Formula & Space group & Theory & Result \\
\hline
intermetallic TaRh9Sn2 & P4/mmm, No. 123 & DFT-HSE06 & calculated energy gap 0.0 eV \\
intermetallic YAu4Zn6 & P-6m2, No. 187 & DFT-r2SCAN & K0 108 GPa \\
KTl2CuCl5 (potassium thallium copper chloride) & Ibam, No. 72 & r2SCAN+rVV10 & electron effective mass mn* (density of states) 8.5 m0; effective density of states in the conduction band at room temperature 6.2e+20 per cm³; energy separation to the next conduction band of the same spin 3.43 eV; mh* 1.2 m0; hole density-of-states effective mass 2.1 m0; effective density of states at the valence band edge at room temperature 7.5e+19 per cm³ \\
TaZn2In & P4/mmm & DFT-r2SCAN & formation energy per atom 0.0 eV/atom \\
post-perovskite CaPtO3 & - & DFT-r2SCAN & average Bader volume per Ca atom 10.7 Å³; average Bader volume per Pt atom 12.7 Å³; average Bader volume per O atom 11.2 Å³ \\
RbScSe2 (rubidium scandium selenide) & P6_3/mmc, No. 194 & DFT-HSE06 & calculated Eg^dir 3.14 eV; calculated SOC-corrected band gap 2.18 eV; calculated minimum direct band gap with spin-orbit coupling 2.98 eV \\
intermetallic Sc7Bi & Fm-3m, No. 225 & DFT-r2SCAN & EFG Vzz (Bi) 0.00 ×10²¹ V/m² \\
AgCrZrS4 (silver chromium zirconium sulfide) & P2/m, No. 10 & DFT-r2SCAN & hull distance 33 meV atom⁻¹; atomization energy per atom 4.57 eV/atom; density 4.41 g cm⁻³ \\
Rb2VCl3F & Immm, No. 71 & r2SCAN+U+rVV10 & splitting between the top valence band and the next same-spin band 0.00 eV \\
LiBa3US6 & R-3c & r2SCAN+rVV10 & formation energy per atom -2.1 eV/atom \\
monoclinic CsLiSO4 & - & DFT-r2SCAN & calculated Eg^dir 6.22 eV \\
Ba3Hf2MoO9 & C2/m & DFT-HSE06 & calculated Eg^dir 1.28 eV \\
intermetallic Au3In2Sn & P2_1/m, No. 11 & DFT-r2SCAN & NN Au–In separation 2.81 Å; NN Au–Sn separation 2.82 Å \\
K2VI5 (potassium vanadium iodide) & C2, No. 5 & r2SCAN+U+rVV10 & NN V–I separation 2.62 Å; NN K–I separation 3.46 Å \\
La2RuC4 (lanthanum ruthenium carbide) & Ibam, No. 72 & DFT-r2SCAN & C44 26.3 GPa; C55 43.9 GPa; C66 38.6 GPa \\
ZrNiBN & P4/nmm, No. 129 & DFT-r2SCAN & density of states at the Fermi energy 0.35 per eV per atom \\
KLiPu2O4 & Cmcm & DFT-r2SCAN & calculated Eg^dir 0.78 eV; calculated SOC-corrected band gap 0.51 eV \\
K3TaO4 (potassium tantalum oxide) & I-42m, No. 121 & r2SCAN shifted to the HSE06 gap & refractive index in the long-wavelength limit 1.60; ε_inf 2.55; refractive index at 589 nm 1.62; long-wavelength Δn 0.002; birefringence Δn at 589 nm 0.002; Abbe coefficient 44 \\
intermetallic Ti2MnAg & P4/mmm, No. 123 & DFT-r2SCAN & CIE 1976 lightness 78; redness (a*) 3; b* 0.00; CIELAB chroma 3 \\
Ag3TaS4 (silver tantalum sulfide) & Pmn2_1, No. 31 & DFT-r2SCAN & hull distance 5 meV atom⁻¹; atomization energy per atom 4.12 eV/atom; density 5.60 g cm⁻³; energy of formation including the spin-orbit interaction -0.567 eV/atom \\
Ba3Te2S & P-3m1, No. 164 & r2SCAN+rVV10 & average electron effective mass 0.41 m0 \\
Zr2ZnN (zirconium zinc nitride) & P6_3/mmc, No. 194 & DFT-r2SCAN & spectral reflectance R(λ) at 450 nm 52 %; spectral reflectance R(λ) at 550 nm 47 %; spectral reflectance R(λ) at 633 nm 54 %; spectral reflectance R(λ) at 650 nm 54 % \\
Mg2Ir5ZnB2 (magnesium iridium zinc boride) & P4/mbm, No. 127 & DFT-r2SCAN & 5d orbital population per Ir atom (occupied states) 8.2; centroid of the occupied Ir 5d PDOS (EF = 0) -2.98 eV; 3d orbital population per Zn atom (occupied states) 9.9; centroid of the occupied Zn 3d PDOS (EF = 0) -7.14 eV; 2p orbital population per B atom (occupied states) 2.6; centroid of the occupied B 2p PDOS (EF = 0) -5.19 eV \\
C8H12MnN2O4S & Pmc2_1, No. 26 & r2SCAN+rVV10 & average N Bader charge -1.17 e; average H Bader charge 0.17 e; average Mn Bader charge 1.54 e; average C Bader charge 0.05 e; average O Bader charge -1.43 e; average S Bader charge 4.05 e \\
C16H18N2O & P-1 & r2SCAN+rVV10 & EFG Vzz (O) 16.5 ×10²¹ V/m²; ηQ(O) 0.54; O NQCC (absolute value) 10.2 MHz; highest O NQR frequency 2.92 MHz \\
La5SnSe4 & I4/m & r2SCAN+rVV10 & V/N 30 Å³ per atom \\
NaLi2I2Br & Cmc2_1, No. 36 & r2SCAN with spin–orbit coupling & bandgap (r2SCAN, SOC included) 4.47 eV \\
SrMgSbI & R-3m, No. 166 & r2SCAN+rVV10 & formation energy per atom -1.3 eV/atom \\
Sc2GaGe2 (scandium gallium germanide) & P4/mbm, No. 127 & DFT-r2SCAN & V/N 18 Å³ per atom \\
K2GeTe4 & P2_1/c, No. 14 & r2SCAN+rVV10 & average K Bader charge 0.81 e; average Ge Bader charge 0.42 e; average Te Bader charge -0.51 e \\
Sc4CTe2Se & P2/m, No. 10 & DFT-r2SCAN & V/N 21 Å³ per atom \\
Ti3Si & P42/n & DFT-r2SCAN & K0 132 GPa \\